{"compound": "SiH3N(CH3)2 adsorbed on Co/Si-terminated CoSi2(110)", "method": "r2SCAN+rVV10//rev-vdW-DF2", "remark": "the same calculation in rev-vdW-DF2 missed its lab check on binding energies; an adsorbed state has a lower form, perhaps behind a barrier", "ΔG_ads (harmonic approximation, 200 °C, 10 Pa) [eV]": 0.31, "ΔG_ads (harmonic approximation, 300 °C, 10 Pa) [eV]": 0.59, "ΔG_ads (harmonic approximation, 400 °C, 10 Pa) [eV]": 0.86}